{"formula": "BaPbW2O8", "sg": "#3", "xc": "r²SCAN", "density [g/cm3]": 7.31, "E_compound − E_competing phases [meV/atom]": 60, "cohesive energy (E_coh) [eV per atom]": 6.05}
{"formula": "RbTa(PO4)2", "sg": "#12", "xc": "r²SCAN+rVV10", "density [g/cm3]": 4.13, "E_compound − E_competing phases [meV/atom]": -14, "cohesive energy (E_coh) [eV per atom]": 5.96}
{"formula": "CuMg2I5", "sg": "P21/m", "xc": "r²SCAN+rVV10", "density [g/cm3]": 4.73, "cohesive energy (E_coh) [eV per atom]": 2.83}
{"formula": "Hf4ZnSi", "sg": "#124", "xc": "LDA", "density [g/cm3]": 12.47, "Fermi-level density of states [per eV per atom]": 0.92}
{"formula": "Li2Mo3Ir15", "sg": "#65", "xc": "GGA-PBEsol", "density [g/cm3]": 19.03, "Fermi-level density of states [per eV per atom]": 0.66}
{"formula": "Ba2AgF7", "sg": "C2/m", "xc": "r²SCAN", "density [g/cm3]": 5.11, "E_compound − E_competing phases [meV/atom]": 17, "cohesive energy (E_coh) [eV per atom]": 4.31}
{"formula": "KIn(CO3)2", "sg": "Pbcn", "xc": "r²SCAN", "density [g/cm3]": 3.51, "E_compound − E_competing phases [meV/atom]": 37, "cohesive energy (E_coh) [eV per atom]": 5.26}
{"formula": "Li2ZnSe2", "sg": "#10", "xc": "r²SCAN", "density [g/cm3]": 4.12, "E_compound − E_competing phases [meV/atom]": 41, "cohesive energy (E_coh) [eV per atom]": 3.09}
{"formula": "Ba3Ge5", "sg": "#63", "xc": "r²SCAN", "density [g/cm3]": 5.51, "E_compound − E_competing phases [meV/atom]": 13, "cohesive energy (E_coh) [eV per atom]": 3.83, "Fermi-level density of states [per eV per atom]": 0.44}
{"formula": "Sc3CuC4", "sg": "Immm", "xc": "r²SCAN", "density [g/cm3]": 4.46, "E_compound − E_competing phases [meV/atom]": 49, "cohesive energy (E_coh) [eV per atom]": 6.24, "Fermi-level density of states [per eV per atom]": 0.32}
{"formula": "CsNbSeBr4", "sg": "#5", "xc": "r²SCAN", "density [g/cm3]": 4.15, "E_compound − E_competing phases [meV/atom]": 26, "cohesive energy (E_coh) [eV per atom]": 3.46}
{"formula": "CsAu(OH)2", "sg": "#5", "xc": "r²SCAN", "density [g/cm3]": 5.05, "E_compound − E_competing phases [meV/atom]": 38, "cohesive energy (E_coh) [eV per atom]": 3.44}
{"formula": "NaY2AgS4", "sg": "#10", "xc": "r²SCAN", "density [g/cm3]": 4.13, "cohesive energy (E_coh) [eV per atom]": 4.83}
{"formula": "ordered In1.5Al0.5Se2.5S0.5", "sg": "#144", "xc": "r²SCAN+rVV10", "density [g/cm3]": 4.85, "E_compound − E_competing phases [meV/atom]": 28, "cohesive energy (E_coh) [eV per atom]": 3.60}
{"formula": "Ho2VO4(PO4)", "sg": "#119", "xc": "r²SCAN", "density [g/cm3]": 6.00, "E_compound − E_competing phases [meV/atom]": 7}
{"formula": "Sc3FeC4", "sg": "#71", "xc": "r²SCAN", "density [g/cm3]": 4.42, "E_compound − E_competing phases [meV/atom]": -17, "cohesive energy (E_coh) [eV per atom]": 6.40, "Fermi-level density of states [per eV per atom]": 0.25}
{"formula": "KBaVO4", "sg": "Pnma", "xc": "r²SCAN", "density [g/cm3]": 4.07, "E_compound − E_competing phases [meV/atom]": -26, "cohesive energy (E_coh) [eV per atom]": 5.57}
{"formula": "Sr2SnSe3", "sg": "#164", "xc": "r²SCAN+rVV10", "density [g/cm3]": 4.98, "E_compound − E_competing phases [meV/atom]": 51, "cohesive energy (E_coh) [eV per atom]": 4.28}
{"formula": "Cs4LuSc3O8", "sg": "P212121", "xc": "r²SCAN", "density [g/cm3]": 4.78, "E_compound − E_competing phases [meV/atom]": 5, "cohesive energy (E_coh) [eV per atom]": 5.52}
{"formula": "Ga2SiO5", "sg": "Cmc21", "xc": "r²SCAN", "density [g/cm3]": 3.87, "E_compound − E_competing phases [meV/atom]": 91, "cohesive energy (E_coh) [eV per atom]": 5.42}
{"formula": "Na2ZnSiO4", "sg": "#7", "observed": "density 3.4 g/cm³ (single crystal)", "xc": "r²SCAN", "density [g/cm3]": 3.39, "E_compound − E_competing phases [meV/atom]": -19, "cohesive energy (E_coh) [eV per atom]": 4.80}
{"formula": "B2 ScIr", "sg": "Pm-3m", "xc": "r²SCAN", "density [g/cm3]": 11.88, "cohesive energy (E_coh) [eV per atom]": 6.70, "Fermi-level density of states [per eV per atom]": 0.186}
{"formula": "CsTi2Cu2As4", "sg": "#21", "xc": "r²SCAN", "density [g/cm3]": 4.19, "E_compound − E_competing phases [meV/atom]": 95, "cohesive energy (E_coh) [eV per atom]": 3.81, "Fermi-level density of states [per eV per atom]": 0.61}
{"formula": "Cs2Na3(CN2)2(N3)", "sg": "#42", "xc": "r²SCAN", "density [g/cm3]": 3.31, "E_compound − E_competing phases [meV/atom]": 53}
{"formula": "Cu2BeI4", "sg": "I-42m", "xc": "r²SCAN+rVV10", "density [g/cm3]": 5.31, "E_compound − E_competing phases [meV/atom]": 15, "cohesive energy (E_coh) [eV per atom]": 2.94}
{"formula": "K3B6O10Cl", "sg": "R3m", "observed": "density 2.428 g/cm³ (calculated from X-ray cell, X-ray diffraction)", "xc": "r²SCAN", "density [g/cm3]": 2.42, "E_compound − E_competing phases [meV/atom]": -8, "cohesive energy (E_coh) [eV per atom]": 6.03}
{"formula": "Li2MoO3(OH)2", "sg": "#9", "xc": "r²SCAN+rVV10", "density [g/cm3]": 3.53, "E_compound − E_competing phases [meV/atom]": 99, "cohesive energy (E_coh) [eV per atom]": 4.67}
{"formula": "FeAuSe2", "sg": "#122", "xc": "r²SCAN", "density [g/cm3]": 7.25, "cohesive energy (E_coh) [eV per atom]": 3.47}
{"formula": "Pr2Pt8B", "sg": "P-6m2", "xc": "r²SCAN+rVV10", "density [g/cm3]": 16.13, "E_compound − E_competing phases [meV/atom]": 19, "Fermi-level density of states [per eV per atom]": 0.45}
{"formula": "AcRu2Ge2", "sg": "#139", "xc": "r²SCAN", "density [g/cm3]": 9.64, "E_compound − E_competing phases [meV/atom]": -177, "cohesive energy (E_coh) [eV per atom]": 5.48, "Fermi-level density of states [per eV per atom]": 0.33}
{"formula": "LaCdO2I", "sg": "#36", "xc": "vdW-DF3-opt2", "density [g/cm3]": 5.61}
{"formula": "CaYAlO4", "sg": "Cmcm", "xc": "r²SCAN", "density [g/cm3]": 4.67, "E_compound − E_competing phases [meV/atom]": 27, "cohesive energy (E_coh) [eV per atom]": 6.51}